gallium mononitride, As_N–Ca_Ga pair, charge +3 by DFT (r2SCAN) (remark: such values missed their lab check, which had only other elements) -> initial-state Ga 2p binding-energy shift from the perfect crystal (one atom 3.6 Å from the defect's centre, the lower in value of 2 sorts there) 1.76 eV, initial-state Ga 2p binding-energy shift from the perfect crystal (one atom 3.6 Å from the defect's centre, the higher in value of 2 sorts there) 2.43 eV